| Compound | Space group | System | Method | Remark | Result | experiment |
|---|---|---|---|---|---|---|
| monoclinic NaLiTaNbO₆ | C2 | - | B3LYP | - | computed band gap 5.69 eV | - |
| orthorhombic WMo(100) | Cmmm | 7.9 Å thick | DFT-PBE | - | density of states within about 0.2 eV of the Fermi level 1.334 states/eV per atom | - |
| NiCuSe2S2 | P2/m | (110) surface, 11.6 Å film | DFT (LDA) | - | density of states within about 0.2 eV of the Fermi level 0.593 states/eV per atom | - |
| tetragonal Mo₂Ag₂Cu | I4mm | V_Cu×, vs. pure elements, 25 atoms/cell | MACE-MPA-0 (machine-learned potential) | - | formation energy 1.27 eV | - |
| orthorhombic LiBC₅(010) | Amm2 | 15.3 Å thick | RPBE | - | ionization energy 5.10 eV | - |
| monoclinic InGaAlSb₂As | Pm | Sb_Ga× (site 1 of 2), vs. pure elements, 24 atoms/cell | DFT (LDA) | doubtful: it includes the strain energy of another functional's geometry | formation energy 1.45 eV | - |
| monoclinic BiSb₃Se₂Te₄ | Cm | - | PBE+D3(BJ) | - | volume 30.0 Å³/atom | - |
| tetragonal SrPd₂BiP(110) | I4mm | 6.6 Å thick | optB88-vdW | - | work function 3.69 eV | - |
| β-germanium nitride | - | Oᵢ×, supercell size: 28 atoms, chemical potential limit: Ge-rich | SevenNet-0 (machine-learned potential) | - | formation energy 1.60 eV | - |
| monoclinic CoCu(100) | C2/m | 16.5 Å thick | DFT-PBE | - | net magnetic moment 0.81 μB/atom | - |
| hexagonal MoRu₃(0001) | P6₃/mmc | 6.5 Å thick | DFT (r2SCAN) | - | density of states within about 0.2 eV of the Fermi level 1.009 states/eV per atom | - |
| tetragonal BaFe₂S₄ | I4/m | - | DFT (LDA) | - | lattice constant a 7.273 Å; lattice constant c 4.953 Å; density 4.782 g/cm³; mean distance to the nearest neighbour 2.246 Å; shortest distance between two atoms 2.090 Å | - |
| hexagonal MgZn₃ | P6₃/mmc | - | PET-OMAD-S (machine-learned potential) | - | bulk modulus 68 GPa | - |
| Hg | Im-3m | (001) surface, 7.6 Å film | DFT-PBE | - | surface energy 0.08 J/m2 | - |
| monoclinic CoNiGeSi(001) | P2₁/m | 17.8 Å thick | optB88-vdW | - | density of states within about 0.2 eV of the Fermi level 0.564 states/eV per atom | - |
| rutile SnO2 | P42/mnm | (100) surface, 9.5 Å film | revPBE | - | ionization energy 7.95 eV | SnO2 (P42/mnm): ionisation energy = 8.6 eV |